When a neutral N atom interacting with a neutral Nb atom in vacuum (lowest-energy state found, zero impact parameter, as a function of c.m. collision energy) is calculated with scalar-relativistic PBE0 (remark: not checked against measurements), the turning-point distance for a collision energy of 1 eV is 1.271 angstrom, the turning-point distance for a collision energy of 3 eV is 1.236 angstrom, the turning-point distance for a collision energy of 10 eV is 1.148 angstrom, the turning-point distance for a collision energy of 30 eV is 1.011 angstrom, the turning-point distance for a collision energy of 100 eV is 0.820 angstrom and the turning-point distance for a collision energy of 300 eV is 0.627 angstrom.

When a neutral Ca atom interacting with a neutral Ba atom in vacuum (lowest-energy state found, zero impact parameter, as a function of c.m. collision energy) is calculated with scalar-relativistic r2SCAN (remark: not checked against measurements), the turning-point distance for a collision energy of 1 eV is 2.505 angstrom, the turning-point distance for a collision energy of 3 eV is 2.209 angstrom, the turning-point distance for a collision energy of 10 eV is 1.861 angstrom, the turning-point distance for a collision energy of 30 eV is 1.526 angstrom, the turning-point distance for a collision energy of 100 eV is 1.167 angstrom and the turning-point distance for a collision energy of 300 eV is 0.876 angstrom.

When a neutral Cl atom interacting with a neutral Hg atom in vacuum (lowest-energy state found, zero impact parameter, as a function of c.m. collision energy) is calculated with scalar-relativistic LDA (remark: not checked against measurements), the turning-point distance for a collision energy of 1 eV is 1.864 angstrom, the turning-point distance for a collision energy of 3 eV is 1.765 angstrom, the turning-point distance for a collision energy of 10 eV is 1.583 angstrom, the turning-point distance for a collision energy of 30 eV is 1.360 angstrom, the turning-point distance for a collision energy of 100 eV is 1.085 angstrom and the turning-point distance for a collision energy of 300 eV is 0.849 angstrom.

When a neutral Fe atom interacting with a neutral In atom in vacuum (lowest-energy state found, zero impact parameter, as a function of c.m. collision energy) is calculated with scalar-relativistic PBE0 (remark: not checked against measurements), the turning-point distance for a collision energy of 1 eV is 2.002 angstrom, the turning-point distance for a collision energy of 3 eV is 1.868 angstrom, the turning-point distance for a collision energy of 10 eV is 1.633 angstrom, the turning-point distance for a collision energy of 30 eV is 1.383 angstrom, the turning-point distance for a collision energy of 100 eV is 1.098 angstrom and the turning-point distance for a collision energy of 300 eV is 0.842 angstrom.

We ran scalar-relativistic LDA on a neutral Fe atom interacting with a neutral Hf atom in vacuum (lowest-energy state found, zero impact parameter, as a function of c.m. collision energy) (remark: not checked against measurements) and found that its turning-point distance for a collision energy of 300 eV is 0.830 angstrom, its turning-point distance for a collision energy of 1000 eV is 0.631 angstrom and its turning-point distance for a collision energy of 3000 eV is 0.4579 angstrom.

We ran scalar-relativistic Hartree-Fock on a neutral Co atom interacting with a neutral Hg atom in vacuum (lowest-energy state found, zero impact parameter, as a function of c.m. collision energy) (remark: not checked against measurements) and found that its turning-point distance for a collision energy of 3 eV is 2.123 angstrom, its turning-point distance for a collision energy of 10 eV is 1.756 angstrom, its turning-point distance for a collision energy of 30 eV is 1.456 angstrom, its turning-point distance for a collision energy of 100 eV is 1.142 angstrom, its turning-point distance for a collision energy of 300 eV is 0.887 angstrom and its turning-point distance for a collision energy of 1000 eV is 0.658 angstrom.

When a neutral Cu atom interacting with a neutral Mo atom in vacuum (lowest-energy state found, zero impact parameter, as a function of c.m. collision energy) is calculated with scalar-relativistic ωB97M-V (remark: not checked against measurements), the turning-point distance for a collision energy of 1000 eV is 0.605 angstrom and the turning-point distance for a collision energy of 3000 eV is 0.4283 angstrom.

We ran scalar-relativistic Hartree-Fock on a neutral F atom interacting with a neutral S atom in vacuum (lowest-energy state found, zero impact parameter, as a function of c.m. collision energy) (remark: not checked against measurements) and found that its turning-point distance for a collision energy of 1000 eV is 0.3435 angstrom and its turning-point distance for a collision energy of 3000 eV is 0.2105 angstrom.